Calculated properties

[r2SCAN] interstitial H in the near-interface region of the SiO₂/GaN(1-100) system, depth 5.3 Å in GaN from interface 1, N-bonded (1) at charge +1, Ga-bonded (3) at charge -1 (remark: one site in one model; its depth differs with its charge; the same calculation in HSE06 missed its lab check): E_t − E_v (+1/-1), GaN = 2.16 eV